First-principles data

Task: estimate the r2SCAN result for near-interface O vacancy in Al2O3/GaN(0001) (1.7 Å inside the a-Al2O3 layer, measured from interface 2 with the N-face (000-1) of GaN, site bonded to 3 Al atoms) (remark: one site in one model; a metastable level in HSE06; a lower structure may be missing; the same calculation in HSE06 missed its lab check).
Answer: transition level above valence band of GaN (+2/+1) 2.06 eV

Task: estimate the HISS result for near-interface V_N, Si3N4 on the polar faces of GaN (5.5 Å inside the a-Si3N4 layer, measured from interface 1 with the Ga-face (0001) of GaN, site bonded to 3 Si atoms) (remark: one site in one model; includes a wider rearrangement of the stack; the defect moves or rebonds away from this site; not converged with the cell's size; the same calculation in HSE06 missed its lab check).
Answer: transition level above valence band of GaN (+1/-1) 2.74 eV

Task: estimate the r2SCAN result for an O vacancy near the interface of SiO2 on the polar faces of GaN (5.8 Å into the amorphous SiO2 from interface 1, the Ga face, (0001), of GaN against SiO2, at a site bonded to 2 Si) (remark: one site in one model; not converged with the cell's size; the same calculation in HSE06 missed its lab check).
Answer: transition level above valence band of GaN (+2/0) 1.78 eV

Q: What does TASK give for an N vacancy near the heterointerface of Al0.25Ga0.75N grown pseudomorphically on GaN(0001) (6.0 Å into Al0.25Ga0.75N from interface 1, the Ga-polarity (0001) surface of GaN adjoining Al0.25Ga0.75N, 1 Al + 3 Ga first neighbours) (remark: one site in one model; a metastable level in HSE06; the same calculation in HSE06 missed its lab check)?
A: The transition level above valence band of GaN (+3/+2) is 0.34 eV and the transition level above valence band of GaN (+2/+1) is 0.00 eV.